Computed values

r2SCAN+rVV10 gives tetragonal CdIn2GeAs4 (I-42m) an average Cd Bader charge of 0.56 e, an average In Bader charge of 0.82 e, an average Ge Bader charge of 0.57 e and an average As Bader charge of -0.69 e.